| compound | symmetry | case | method | remark | result |
|---|---|---|---|---|---|
| C6H2B2Cl2Se4 | P-1 | - | r²SCAN+D3(BJ)-ATM | doubtful | hole conductivity effective mass (directional harmonic mean) 3.323 m0 |
| MgZn5Se2Te4 | P3m1 | +2.4% biaxial strain in the (0001) plane | GLLB-SC | - | hole conductivity effective mass (directional harmonic mean) 0.311 m0 |
| monoclinic Pb₃Ge₅Se₂Te₆ | Cm, monoclinic | - | DFT (r2SCAN) | doubtful | hole conductivity effective mass (directional harmonic mean) 0.285 m0 |
| rhombohedral Al₇PAs₄Sb₂ | R3m, rhombohedral | - | r²SCAN+D3(BJ)-ATM | - | hole conductivity effective mass (directional harmonic mean) 0.312 m0 |
| orthorhombic PdTl₂F₃I | Amm2, orthorhombic | - | DFT (PBEsol) | doubtful | hole conductivity effective mass (directional harmonic mean) 1.008 m0 |
| monoclinic Ga₃AlS₄Br₄ | Cm, monoclinic | - | HSE06+D3 | doubtful | hole conductivity effective mass (directional harmonic mean) 1.240 m0 |
| rhombohedral C₄Cl₃CoO₄Ge | R3, rhombohedral | under 2 GPa pressure | r²SCAN+D3(BJ) | doubtful | hole conductivity effective mass (directional harmonic mean) 6.673 m0 |
| Ag4AlGaB2S8 | C2 | - | mBJ | - | hole conductivity effective mass (directional harmonic mean) 1.163 m0 |
| trigonal ZnHfF₆ (zinc hafnium fluoride) | P3̄1c, trigonal | - | OFR2 | doubtful | hole conductivity effective mass (directional harmonic mean) 2.784 m0 |
| monoclinic Cd₈SeS₃Te₄ | C2, monoclinic | - | LAK | - | hole conductivity effective mass (directional harmonic mean) 0.321 m0 |
| tetragonal Ca₃In₂O₆ (calcium indium oxide) | I4/mmm, tetragonal | - | DFT-LDA | - | hole conductivity effective mass (directional harmonic mean) 0.907 m0 |
| hexagonal NpI₃ (neptunium triiodide) | P6₃/m, hexagonal | - | PBEsol+U | not the ground state | hole conductivity effective mass (directional harmonic mean) 0.608 m0; maximum local spin moment 4.066 μB |